Simulation summary

Task: estimate the r2SCAN+rVV10 result for cluster of 6 Mg atoms on Si(111) terminated by a single H on each top Si atom (lowest form found, unreacted with the surface) (remark: this method missed its lab check; a larger cell may hold a lower, longer shape).
Answer: cluster binding energy per atom vs. separated adatoms on the surface (positive = bound) 0.49 eV, ΔE per atom relative to bulk metal 1.22 eV, average binding energy per atom of the supported cluster, free-atom reference (positive = bound) 0.60 eV and dissociation energy into adsorbed 3-atom and 3-atom clusters 1.23 eV

Q: What does r2SCAN+rVV10 give for a 4-atom Mo cluster on bare TiN(111), ending in Ti (lowest form found, unreacted with the surface) (remark: this method missed its lab check; the program warned about an electronic state; the slab's magnetism may be an artefact)?
A: The cluster binding energy per atom vs. separated adatoms on the surface (positive = bound) is 0.94 eV, the binding energy of one atom to the rest of the adsorbed cluster, relative to an isolated adatom (positive if bound) is 1.44 eV, the ΔE per atom relative to bulk metal is 1.07 eV, the average binding energy per atom of the supported cluster, free-atom reference (positive = bound) is 4.92 eV and the dissociation energy into adsorbed 2-atom and 2-atom clusters is 0.90 eV.